## WSeTe, sheet
rev-vdW-DF2 results
softest optical mode frequency at q = 0 (negative if unstable): 135.1 cm-1

## Ga2Al2As3Sb in Pm
DFT-r2SCAN results
remark: without LO-TO splitting
ω_max(Γ): 368 cm-1

## magnesium sulfide (MgS) in P6_3mc
DFT-r2SCAN results
calculated minimum direct energy gap: 4.156 eV

## PbHfO3 in Amm2
DFT-r2SCAN results
remark: doubtful: it includes the strain energy of another functional's geometry
energy difference ΔE with respect to the Pm-3m phase: -36.78 meV per atom

## NbW3Se6Te2 in Pm, [010] axis strained uniaxially by -1.6%
PBE+D3(BJ) results
a: 5.849 Å
unit cell dimension b: 3.318 Å
unit-cell edge length c: 13.01 Å
theoretical density: 9.038 g/cc
average nearest-neighbor distance ⟨d_NN⟩: 2.570 Å
shortest Te nearest-neighbour distance: 2.716 Å

## GaB5N6 in P-62m, -2.4% biaxial strain in (11-20), no Poisson relaxation
HSE06@PBE results
calculated band-gap energy: 5.22 eV

## YLaCl6 in P-6, biaxially strained by +3% in the (0001) plane
DFT-r2SCAN results
E_strain: 3.645 meV per atom
mean in-plane stress σ_∥ (positive = tensile): 0.856 GPa

## w-boron nitride, biaxially strained by +0.75% in the (0001) plane
DFT-PBEsol results
static dielectric constant κ: 6.8
experiment: unstrained BN (phase not stated): static permittivity = 7.1 (298 K, from infrared measurement)

## In2GaP3 in P3m1
DFT-PBEsol results
B_0: 71 GPa

## Mn2PtPd in Pmmm
MACE-MPA-0 (machine-learned potential) results
remark: not the ground state
softest optical mode frequency at q = 0 (negative if unstable): 104.3 cm-1

## B2 ZrPd in Pm-3m
SCAN results
density of states N(E) averaged over approximately E_F ± 0.2 eV: 0.998 states/eV per atom
mean Fermi velocity ⟨v_F⟩: 5.326 10⁵ m/s

## ordered Mg0.5Hg0.5S in R3m
vdW-DF-cx results
ΔE_f: -0.96 eV/atom